Relaxed structures from a DFT study of an ordered monolayer of the alcohol C10H5F17O (R-OH → RO* + H*, R = 1H,1H,2H,2H-perfluorodecyl, H* on a surface anion) on bare monoclinic ZrO2(001)

They can include metastable forms, forms that only their symmetry keeps from distorting, and reference structures, such as a clean host or a free molecule. Many lattices were held, and may come from another functional. Learned potentials proposed many of the starting structures, and made any amorphous part.

A slab (10 C, 17 F, 5 H, 33 O and 16 Zr atoms), relaxed in rev-vdW-DF2 with the first 12 atoms held:
81
Lattice="10.2553 0 0 0 5.2321 0 0 0 42" pbc="T T F"
O 4.068 3.734 1
O 9.196 3.734 1
O 1.314 1.067 1.239
O 6.441 1.067 1.239
Zr 2.827 5.001 1.897
Zr 7.954 5.001 1.897
Zr 0.121 2.426 2.085
Zr 5.249 2.426 2.085
O 1.55 3.726 2.686
O 6.678 3.726 2.686
O 3.697 1.302 2.989
O 8.825 1.302 2.989
O 3.957 3.986 3.622
O 9.087 3.978 3.601
O 0.954 1.547 3.952
O 6.09 1.53 3.952
Zr 2.5 2.813 4.522
Zr 7.626 2.815 4.51
Zr 4.814 0.231 4.831
Zr 9.965 0.204 4.818
O 1.22 4.125 5.421
O 6.282 4.08 5.433
O 3.294 1.311 5.726
O 8.416 1.283 5.742
O 8.737 3.844 6.19
O 3.622 3.922 6.261
O 0.615 1.107 6.605
O 5.76 1.18 6.646
Zr 2.1 5.03 7.194
Zr 7.226 4.975 7.171
Zr 9.495 2.328 7.491
Zr 4.547 2.53 7.538
O 0.608 3.86 8.176
O 3.022 1.355 8.324
O 5.751 4.101 8.308
O 8.307 0.923 8.382
O 8.272 3.553 8.794
O 3.122 4.002 8.935
O 0.336 1.411 9.307
O 5.442 1.746 9.377
Zr 9.627 4.907 9.738
Zr 1.814 2.651 9.901
Zr 4.158 0.301 9.994
Zr 6.667 3.247 10.21
O 0.697 3.956 10.871
O 2.923 1.429 11.024
O 7.998 4.808 11.018
O 5.257 4.304 11.085
H 7.658 0.472 11.367
O 7.346 1.994 11.662
F 10.061 1.027 12.62
H 9.133 3.511 12.883
C 7.361 2.259 13.073
H 6.605 3.031 13.304
F 1.493 2.859 13.369
H 7.063 1.338 13.603
C 8.715 2.766 13.581
C 9.748 1.684 13.806
F 4.034 1.313 14.154
F 1.853 0.09 14.251
C 0.836 2.237 14.392
H 8.558 3.272 14.547
F 9.269 0.711 14.668
C 1.804 1.195 15.039
C 3.289 1.727 15.222
F 3.289 3.089 15.246
F 0.531 3.158 15.363
F 6.088 0.425 15.743
F 5.867 2.626 15.958
F 1.295 0.851 16.263
C 3.991 1.241 16.541
C 5.553 1.418 16.518
F 3.733 5.15 16.738
F 8.356 2.09 17.132
F 8.104 5.158 17.463
F 3.484 1.957 17.587
C 7.77 1.153 17.915
C 6.218 1.352 17.934
F 5.679 0.314 18.638
F 5.966 2.518 18.592
F 8.238 1.288 19.175

A slab (10 C, 17 F, 5 H, 33 O and 16 Zr atoms), relaxed in rev-vdW-DF2 with the first 12 atoms held:
81
Lattice="10.2553 0 0 0 5.2321 0 0 0 42" pbc="T T F"
O 4.068 3.734 1
O 9.196 3.734 1
O 1.314 1.067 1.239
O 6.441 1.067 1.239
Zr 2.827 5.001 1.897
Zr 7.954 5.001 1.897
Zr 0.121 2.426 2.085
Zr 5.249 2.426 2.085
O 1.55 3.726 2.686
O 6.678 3.726 2.686
O 3.697 1.302 2.989
O 8.825 1.302 2.989
O 3.958 3.976 3.601
O 9.085 3.985 3.622
O 0.965 1.527 3.949
O 6.084 1.546 3.948
Zr 2.498 2.813 4.512
Zr 7.627 2.816 4.521
Zr 4.839 0.204 4.814
Zr 9.944 0.231 4.83
O 1.152 4.075 5.436
O 6.344 4.123 5.423
O 3.289 1.278 5.745
O 8.435 1.323 5.725
O 3.61 3.839 6.191
O 8.746 3.932 6.261
O 5.748 1.111 6.591
O 0.643 1.181 6.638
Zr 2.107 4.976 7.171
Zr 7.219 5.028 7.199
Zr 4.369 2.319 7.492
Zr 9.677 2.528 7.521
O 5.736 3.85 8.18
O 8.16 1.35 8.312
O 0.624 4.104 8.302
O 3.183 0.92 8.393
O 3.151 3.552 8.793
O 8.248 3.998 8.933
O 5.493 1.375 9.276
O 0.321 1.743 9.357
Zr 4.506 4.894 9.754
Zr 6.949 2.635 9.889
Zr 9.299 0.294 9.977
Zr 1.538 3.241 10.193
O 5.811 3.904 10.881
O 8.072 1.431 11.011
O 2.871 4.781 11.026
O 0.132 4.3 11.077
H 2.521 0.444 11.368
O 2.221 1.975 11.634
F 5.049 1.107 12.251
H 4.157 3.397 12.874
C 2.287 2.291 13.031
H 1.651 3.17 13.242
F 7.15 5.165 13.392
C 4.651 1.447 13.545
C 3.702 2.622 13.51
H 1.877 1.441 13.594
F 6.617 2.734 13.737
F 4.056 0.322 14.086
F 9.055 1.54 14.071
C 5.944 1.73 14.372
H 3.625 3.026 14.532
C 6.949 0.554 14.582
F 9.232 4.069 14.885
C 8.354 1.02 15.122
F 1.258 4.96 15.054
F 6.403 4.905 15.476
F 5.544 2.167 15.612
C 9.221 5.117 15.751
F 0.621 1.653 15.942
C 0.479 0.298 16.025
F 8.166 1.968 16.089
F 3.251 4.353 16.787
F 8.646 4.731 16.927
F 2.992 1.263 17.22
C 1.045 5.086 17.412
C 2.597 0.016 17.561
F 0.763 3.768 17.623
F 0.452 0.607 18.381
F 2.931 5.022 18.85

A slab (10 C, 17 F, 5 H, 33 O and 16 Zr atoms), relaxed in rev-vdW-DF2 with the first 12 atoms held:
81
Lattice="5.1277 0 0 0 10.4642 0 0 0 42" pbc="T T F"
O 4.068 3.734 1
O 4.068 8.966 1
O 1.314 1.067 1.239
O 1.314 6.299 1.239
Zr 2.827 5.001 1.897
Zr 2.827 10.233 1.897
Zr 0.121 2.426 2.085
Zr 0.121 7.658 2.085
O 1.55 3.726 2.686
O 1.55 8.959 2.686
O 3.697 1.302 2.989
O 3.697 6.534 2.989
O 3.971 3.986 3.594
O 3.964 9.218 3.615
O 0.932 1.57 3.987
O 0.931 6.811 3.99
Zr 2.519 2.814 4.498
Zr 2.503 8.059 4.517
Zr 4.819 0.217 4.84
Zr 4.81 5.452 4.828
O 1.249 4.172 5.333
O 1.242 9.399 5.372
O 3.264 1.296 5.759
O 3.253 6.538 5.768
O 3.661 3.873 6.195
O 3.626 9.101 6.255
O 0.531 1.023 6.694
O 0.5 6.247 6.705
Zr 2.105 4.965 7.148
Zr 2.106 10.225 7.191
Zr 4.453 2.433 7.515
Zr 4.372 7.603 7.545
O 0.917 3.606 8.033
O 0.761 8.941 8.065
O 2.935 1.295 8.418
O 2.829 6.474 8.435
O 3.288 3.928 8.837
O 3.168 9.159 8.955
O 0.222 1.592 9.433
O 0.091 6.784 9.419
Zr 1.895 2.699 9.906
Zr 1.569 8.07 9.926
Zr 4.139 0.155 10.085
Zr 3.827 5.48 10.138
O 0.457 4.256 10.699
O 0.414 9.389 10.877
O 2.79 1.236 11.033
O 2.743 6.882 11.057
O 2.891 3.991 11.434
H 1.031 4.68 11.375
H 4.289 3.18 12.73
C 3.265 3.597 12.756
H 2.596 2.794 13.105
F 1.117 5.751 13.164
H 3.754 5.654 13.256
C 3.262 4.787 13.718
C 1.896 5.223 14.19
F 1.46 8.308 14.203
F 3.563 7.608 14.303
H 3.844 4.525 14.613
F 1.184 4.134 14.674
C 2.39 7.71 15.001
F 4.187 10.068 15.115
F 2.055 0.216 15.23
C 1.87 6.268 15.355
F 0.58 6.387 15.791
F 3.083 2.544 15.936
C 3.078 10.094 15.914
F 0.037 1.849 16.259
C 2.666 8.615 16.256
F 2.617 5.749 16.38
C 3.931 1.95 16.829
F 3.675 8.049 16.976
F 1.535 8.65 17.021
C 3.406 0.516 17.174
F 4.67 4.051 17.628
F 2.271 0.642 17.924
F 4.365 10.366 17.924
C 4.059 2.921 18.051
F 2.845 3.244 18.543
F 4.804 2.369 19.034

A slab (32 O and 16 Zr atoms), relaxed in rev-vdW-DF2 with the first 12 atoms held:
48
Lattice="5.1277 0 0 0 10.4642 0 0 0 42" pbc="T T F"
O 4.068 3.734 1
O 4.068 8.966 1
O 1.314 1.067 1.239
O 1.314 6.299 1.239
Zr 2.827 5.001 1.897
Zr 2.827 10.233 1.897
Zr 0.121 2.426 2.085
Zr 0.121 7.658 2.085
O 1.55 3.726 2.686
O 1.55 8.959 2.686
O 3.697 1.302 2.989
O 3.697 6.534 2.989
O 3.974 3.988 3.58
O 3.964 9.216 3.617
O 0.933 1.564 3.978
O 0.933 6.804 3.997
Zr 2.53 2.798 4.485
Zr 2.507 8.055 4.519
Zr 4.827 0.213 4.84
Zr 4.813 5.443 4.83
O 1.243 4.154 5.344
O 1.237 9.381 5.382
O 3.264 1.268 5.731
O 3.236 6.518 5.79
O 3.671 3.856 6.139
O 3.613 9.066 6.258
O 0.564 1.041 6.684
O 0.472 6.234 6.73
Zr 2.138 4.965 7.12
Zr 2.109 10.217 7.18
Zr 4.514 2.491 7.503
Zr 4.336 7.577 7.584
O 0.987 3.642 8.063
O 0.654 8.984 8.072
O 3.016 1.294 8.357
O 2.67 6.519 8.482
O 3.448 3.97 8.75
O 3.074 9.188 8.945
O 0.242 1.681 9.454
O 5.09 6.768 9.5
Zr 2.023 2.676 9.817
Zr 1.419 8.154 9.934
Zr 4.146 0.191 10.029
Zr 3.445 5.626 10.199
O 0.355 9.468 10.92
O 2.878 1.279 11.016
O 2.159 4.268 10.979
O 2.615 7.118 11.135
